DFT results

ZrSHBr, isolated sheet / optB86b-vdW (remark: doubtful) / electron affinity: 4.74 eV
Cd2ZnS2Te (Imm2), (010) surface, 8.4 Å film / PBEsol / electron affinity: 4.18 eV
Al3GaAs3Sb(11-20) slab (P3m1), 4.1 Å thick layer / r²SCAN / electron affinity: 3.67 eV
FeYF6 (C2/m), isolated sheet, 1 ML / HSE06 / electron affinity: 5.08 eV
CoMnO4(1 1 0) slab (Imma), 6.0 Å thick layer / HISS (remark: doubtful: this k-mesh is coarse for a metal) / electron affinity: 5.60 eV
GaCr2V2Se8(1 1 0) slab (Imm2), 5.0 Å thick layer / r²SCAN / electron affinity: 5.38 eV
ZnCdMg2Te4(11-20) slab (R3m), 9.0 Å thick layer / PBEsol / electron affinity: 3.54 eV
AlInAsSb(1 0 0) slab (Pmn21), 15.1 Å thick layer / HSE06 / electron affinity: 3.72 eV
ScTaO4 (scandium orthotantalate) (Pmn21), (1 0 0) surface plane, 7.8 Å thick layer / HSE06 / electron affinity: 2.36 eV
CuSr2O2Br(11-20) slab (R-3m), 4.0 Å thick layer / r²SCAN+SOC / electron affinity: 1.40 eV
PtSnO4, Sn-site Ge in a sheet, 16.7% Ge doping / mBEEF / electron affinity: 5.35 eV
SrBiO2Br (P21/m), (010) surface, 6.4 Å film / r²SCAN+D3(BJ)-ATM (remark: doubtful: the cell's symmetry or starting geometry may have kept it from a lower structure) / electron affinity: 1.77 eV
Sn2MgNa6(0 0 1) slab (C2/m), 9.2 Å thick layer / r²SCAN / electron affinity: 2.61 eV
Cs2CuBrCl6 (I4/mmm), (100) surface, 7.5 Å film / PBEsol / electron affinity: 5.79 eV
Cd2MgSSe2(0 1 0) slab (Cmc21), 10.9 Å thick layer / HISS / electron affinity: 3.82 eV
SrNbNO2 (I4cm), (100) surface, 11.1 Å film / vdW-DF2 / electron affinity: 3.12 eV
TlAuBr4 (C2/m), isolated sheet, 2-layer slab / LDA / electron affinity: 5.80 eV
CaWO4 (calcium tungsten oxide) (I41/amd), (1 0 0) surface plane, 7.4 Å thick layer / TASK / electron affinity: 2.13 eV
Hg2SeTe (Pmn21), (110) surface, 8.0 Å film / HSE06 / electron affinity: 4.06 eV
As4S3Te3 (Cm), sheet, 1 layer / r²SCAN+D3(BJ) (remark: doubtful) / electron affinity: 5.08 eV
GaP (gallium(III) phosphide) (P42/mnm), (0 0 1) surface plane, 7.7 Å thick layer / PBEsol / electron affinity: 4.09 eV [lab value: GaP (F-43m): electron affinity = 4 eV (300 K)]
AlInTe3(0 1 0) slab (Cc), 6.4 Å thick layer / HSE06 / electron affinity: 4.09 eV
MgBe2Se3 (Cc), (010) surface, 5.8 Å film / LDA / electron affinity: 3.25 eV
Bi2Sb4SeTe8 (C2/m), isolated sheet, 2-layer slab / HSE06+D3(BJ) / electron affinity: 4.32 eV
Si4CGe3 (I-42m), (100) surface, 7.9 Å film / r²SCAN / electron affinity: 4.88 eV
AuCs5Br4(0 0 1) slab (I4/mmm), 18.0 Å thick layer / PBEsol / electron affinity: 2.06 eV
Zn2CaRb2S4(0 1 0) slab (C2/m), 7.9 Å thick layer / mBEEF / electron affinity: 2.59 eV
In5N2As2Sb(0 1 0) slab (Cm), 8.0 Å thick layer / HSE06 / electron affinity: 4.05 eV
Ruddlesden-Popper distrontium titanate(1 0 0) slab (I4/mmm), 7.7 Å thick layer / HISS / electron affinity: 0.98 eV
CsAlTe2 (I4/mcm), (100) surface, 13.4 Å film / LAK / electron affinity: 2.71 eV
AgInTe2 (silver indium ditelluride) (Pna21), (0 1 0) surface plane, 9.1 Å thick layer / N12-SX / electron affinity: 3.56 eV
Sn2PtSe6 (C2/m), sheet, 1 layer / r²SCAN / electron affinity: 4.68 eV